SrLa$_2$Cr$_2$O$_7$ (space group I4/mmm) / PBE+U / ΔH$_f$ -3.2 eV per atom
ZrReB4 (space group P-6m2) / SevenNet-l3i5 (machine-learned potential) / ΔH$_f$ -0.3 eV per atom
Zr$_4$Co$_4$BiSb$_3$ (space group P$\bar{4}$3m) / PET-OMat-S (machine-learned potential) / ΔH$_f$ -0.7 eV per atom
TaNb2CN2 (space group P-6m2) / MACE-MPA-0 (machine-learned potential) / ΔH$_f$ -0.7 eV per atom
ZrTi$_4$N$_5$ (space group R$\bar{3}$m) / DFT (r2SCAN) (remark: doubtful: it includes the strain energy of another functional's geometry) / ΔH$_f$ -1.9 eV per atom
PtPd$_2$NiGe$_4$ (space group Pm) / DFT (PBE) / ΔH$_f$ -0.4 eV per atom
NaLiLa$_2$Hf$_4$O$_{12}$ (space group P1) / MACE-MPA-0 (machine-learned potential) / ΔH$_f$ -3.5 eV per atom
MnNiH4 (space group P4/mmm) / vdW-DF2 / ΔH$_f$ 0.1 eV per atom
Sn$_7$Si (space group P3m1) / DFT (PBEsol) / ΔH$_f$ 0.1 eV per atom
CdZnSnO$_4$ (space group Pmc2$_1$) / PBE+D3 (remark: doubtful: it includes the strain energy of another functional's geometry) / ΔH$_f$ -1.4 eV per atom
zinc tungstate (space group P2/c) / DFT (PBEsol) (remark: doubtful: it includes the strain energy of another functional's geometry) / ΔH$_f$ -2.0 eV per atom [experiment: formation enthalpy -1273.8 kJ/mol (monoclinic, 298 K)]
RuCu (space group P4/mmm) / DFT (PBEsol) / ΔH$_f$ 0.4 eV per atom
Sn$_5$Ge$_4$Si (space group R3m) / DFT (PBE) / ΔH$_f$ 0.1 eV per atom
InAlCdO4 (space group R3m) / DFT (PBE) / ΔH$_f$ -1.8 eV per atom
InGaAs$_2$ (space group P3m1) / MACE-MPA-0 (machine-learned potential) / ΔH$_f$ -0.3 eV per atom
Ce$_2$TaPO$_8$ (space group Cm) / DFT (PBE) / ΔH$_f$ -2.8 eV per atom
SiGe7 (space group Pmm2) / DFT (PBE) / ΔH$_f$ 0.0 eV per atom
Sn$_3$Hf$_3$N$_8$ (space group Imm2) / MACE-MPA-0 (machine-learned potential) / ΔH$_f$ -0.7 eV per atom
InGaAlP$_3$ (space group Cm) / DFT (PBEsol) / ΔH$_f$ -0.4 eV per atom
MoW$_3$S$_8$ (space group Imm2) / PBE+D3(BJ) / ΔH$_f$ -1.0 eV per atom
palladium diphosphide (space group C2/c) / SevenNet-l3i5 (machine-learned potential) / ΔH$_f$ -0.5 eV per atom
Ba2CaHf3O9 (space group P4/mmm) / MACE-MPA-0 (machine-learned potential) / ΔH$_f$ -3.5 eV per atom
HZO (space group Pc) / DFT-LDA / ΔH$_f$ -3.9 eV per atom
copper aluminum ditelluride (space group Amm2) / PET-MAD-S 1.6 (machine-learned potential) (remark: doubtful: it includes the strain energy of another functional's geometry) / ΔH$_f$ -0.1 eV per atom
H$_2$TaNbO$_6$ (space group R3) / DFT-LDA (remark: doubtful: it includes the strain energy of another functional's geometry) / ΔH$_f$ -2.3 eV per atom
SnGe3 (space group P3m1) / DFT (PBEsol) / ΔH$_f$ 0.1 eV per atom
tritellurium dichloride (space group P2$_1$/c) / PBE+D3(BJ) / ΔH$_f$ -0.3 eV per atom [experiment: formation enthalpy -154 kJ/mol (298 K, e.m.f. of galvanic cells)]
zirconium dioxide (space group C2/m) / DFT-LDA / ΔH$_f$ -3.8 eV per atom [experiment: ZrO2 (baddeleyite, P21/c): formation enthalpy -1100.6 kJ/mol (298 K)]
CSi$_2$O$_6$ (space group C222) / DFT (PBE) / ΔH$_f$ -2.1 eV per atom
Fe2Ti2O7 (space group C2/m) / PBE+U / ΔH$_f$ -2.6 eV per atom
CsGdZnSe$_3$ (space group Cmcm) / PBE+U / ΔH$_f$ -1.6 eV per atom
In6P3As2Sb (space group P-4m2) / PET-OMAD-S (machine-learned potential) / ΔH$_f$ -0.2 eV per atom